Computed values

| Compound | Space group | System | Method | Remark | Result |
|---|---|---|---|---|---|
| W adatom on the Si-terminated (101) surface of C11b WSi2 | - | most stable bulk-truncated termination | GGA-PBEsol | the same calculation in r2SCAN missed its lab check on pure metals' adatoms; this ideal face wouldn't be stable in equilibrium | barrier height for migration along the [010] direction 0.94 eV |
| rutile germanium dioxide | P4_2/mnm | ruthenium dopant on a germanium site | DD-RSH-CAM | - | PL band width W(300 K) for electron capture by the +1 state 0.64 eV |
| reactant complex of the gas-phase insertion Si(CH3)3(N(CH3)2) + GeH2 → CH3GeH2Si(CH3)2N(CH3)CH3 | - | total electron spin 0 | ωB97X-D3(BJ) | - | molar entropy at 298 K and 1 bar referenced to the isolated reactants -178.0 J/(mol K); internuclear distance R(N–Ge) of the additional bond between the two reactant fragments 2.15 Å; Mayer bond order (MBO) of the additional N–Ge bond linking the reactants 0.49; net charge of the first reactant fragment from Hirshfeld population analysis 0.27 e |
| In-Ga-O in the amorphous phase (In:Ga at. ratio 2:1) | - | Ga atom (bonded to 4 O and 1 H; to 4 O without the defect; 1.76 Å from the defect) at an O vacancy holding two H (charge +2; as one H on metal and a hydroxyl; the missing O was bonded to 2 In and 2 Ga; nearest metals Ga at 1.8 Å, Ga at 1.9 Å, In at 2.7 Å, In at 3.2 Å and Ga at 3.5 Å) | HSE06 on r²SCAN geometries | such values missed their lab check; a learned potential made the glass; includes a lasting rearrangement of the glass | C_Q(⁷¹Ga) 15.5 MHz |